Simulation summary

Formula & Functional & Electron barrier from the lower sheet into the upper [eV] \\
\hline
vertical Mg(OH)$_{2}$/WTeS heterostructure of monolayers & r2SCAN+rVV10 with HSE06 band edges & 3.36 \\